[rVV10] SnGe4STe4 (space group P1), H(i)⁰ center, 30-atom cell, from the pure elements: E_form = 1.24 eV
[MACE-MPA-0 (machine-learned potential)] ordered Ga0.75Al0.25N (space group Amm2), V(Al)⁰ center, 32-atom cell, from the pure elements: E_form = 8.57 eV
[DFT-PBE] ordered Mg0.5Zn0.5O (space group R3m), V(O)⁰ center (next to 1 Mg and 3 Zn), under +3% of biaxial strain in the (0001) plane ({111} on the underlying cubic axes), 28-atom cell, from the pure elements: E_form = 4.31 eV
[DFT-PBEsol] Ca3In2As4 (space group Pnnm), V(Ca)⁰ center (10-fold site), 36-atom cell, from the pure elements (remark: doubtful): E_form = 3.90 eV
[r2SCAN+rVV10] GaInAsSb (space group P3m1), neutral In-on-Sb antisite (next to 3 Ga and 1 In), 36-atom cell, from the pure elements (remark: doubtful: it includes the strain energy of another functional's geometry): E_form = 1.48 eV
[DFT-PBEsol] Ba2HfZrO6 (space group P4/mmm), neutral Hf vacancy, 40-atom cell, from the pure elements: E_form = 16.94 eV
[MACE-MPA-0 (machine-learned potential)] Mg4ZnO5 (space group C2/m), neutral O vacancy (next to 4 Mg and 2 Zn), 30-atom cell, from the pure elements: E_form = 5.91 eV
[PET-OMat-S (machine-learned potential)] Y2Sc2InN5 (space group C2/m), Sc(Y)⁰ center, 30-atom cell, from the pure elements: E_form = -0.25 eV
[PET-OMat-S (machine-learned potential)] TiTaAl6 (space group P4/mmm), Al(Ta)⁰ center, 32-atom cell, from the pure elements: E_form = 1.81 eV
[DFT (r2SCAN)] Na3BN2 (space group P2_1/c), N(i)⁰ center, 24-atom cell, from the pure elements: E_form = 2.40 eV
[MACE-MPA-0 (machine-learned potential)] LiFeP (space group P4/nmm), Fe(Li)⁰ center, 24-atom cell, from the pure elements: E_form = 1.48 eV
[rev-vdW-DF2] 6H-germanium carbide, Ge(i)⁰ center, 36-atom cell, C-rich (remark: doubtful: it includes the strain energy of another functional's geometry): E_form = 7.33 eV